AlNbHf2 [No. 63], (010) surface plane, 14.8 Å thick / hybrid DFT (HSE06) / theoretical band gap 0.00 eV
PtRh2Ru [No. 139], (100) surface plane, 5.7 Å thick / DFT-LDA / theoretical band gap 0.00 eV
Sn6ScCa [No. 123], hafnium replacing scandium, site fraction 1/4 / hybrid DFT (HSE06) / substitution energy 1.22 eV
K2ThSnSe4 [P2/m], neutral H interstitial, 32-atom cell / hybrid DFT (HSE06) / theoretical widest gap near the Fermi level 1.835 eV / theoretical gap between filled and empty levels 0.000 eV / largest spin moment on one atom 0.083 μB
Na2CsP [No. 59], strontium replacing cesium, site fraction 1/8 / WC / theoretical gap between filled and empty levels 0.000 eV
silver(II) trifluoromethanesulfonate (AgC2S2O6F6) [No. 2], 2D slab, 1 layer thick / HSE06+D3(BJ) (remark: doubtful: it includes the strain energy of another functional's geometry) / energy of formation -1.30 eV per atom
Al3PdCa3Ge2 [No. 189], (10-10) surface plane, 18.0 Å thick / hybrid DFT (HSE06) / work function 3.04 eV
W2Nb2Ti3N7 [No. 156] / rVV10 (remark: doubtful: it includes the strain energy of another functional's geometry) / energy of formation -1.11 eV per atom